Formula; Symmetry; Functional; Result
orthorhombic NaLa(CO3)2; Pmc21; hybrid DFT (HSE06); "theoretical least direct gap 6.72 eV; theoretical band gap with spin-orbit coupling 6.62 eV"
rhombohedral MgRh4Sn2; R-3m; DFT (r2SCAN); "width of hyperbolic range 0.00 eV; mean interband ε2 from 800 to 2500 nm 21"
Sr3Au2Ga4; C2/m; DFT (r2SCAN); theoretical band gap 0.00 eV
orthorhombic TiB (titanium monoboride); Pnma; DFT (r2SCAN); "field gradient Vzz (Ti) 2.27 ×10²¹ V/m²; field gradient's asymmetry (Ti) 0.26; quadrupole coupling size (Ti) 13.5 MHz; highest NQR line (Ti) 2.88 MHz; field gradient Vzz (B) -0.17 ×10²¹ V/m²; field gradient's asymmetry (B) 0.65"